First-principles data

ordered FeGe0.5Si0.5 (P4/mmm, tetragonal) by r2SCAN (remark: without LO-TO splitting) → top zone-centre optical mode 421 cm⁻¹
Na5PuO6 (C2/m, monoclinic), P_{O} center (site 1 of 2), 1 of 18 replaced by PBEsol → a-axis lattice constant 5.886 Å, unit-cell parameter b 10.11 Å, c-axis length 5.781 Å, mean distance between the dopant and the closest atom 2.542 Å, ΔV/V (per-atom volumes) 4.287 %